DFT results

Formula	Symmetry	System	Functional	Remark	Mode-averaged phonon-defect scattering rate at 2 THz with only the interatomic force constants (IFCs) perturbed [ns⁻¹]	Mode-averaged phonon-defect scattering rate at 3 THz with only the interatomic force constants (IFCs) perturbed [ns⁻¹]	Mode-averaged phonon-defect scattering rate at 4 THz with only the interatomic force constants (IFCs) perturbed [ns⁻¹]	Mode-averaged phonon-defect scattering rate at 6 THz with only the interatomic force constants (IFCs) perturbed [ns⁻¹]	Mode-averaged phonon-defect scattering rate at 8 THz with only the interatomic force constants (IFCs) perturbed [ns⁻¹]	Mode-averaged phonon-defect scattering rate at 12 THz with only the interatomic force constants (IFCs) perturbed [ns⁻¹]
4H-carborundum	#186	ruthenium dopant on a carbon site (Ru$_\text{C}$), 4H polytype, quasi-cubic (k) C site, neutral, 1e20 defects/cm³	r²SCAN + T-matrix and Boltzmann transport	this method missed its lab check	0.17	1.1	92	180	120	120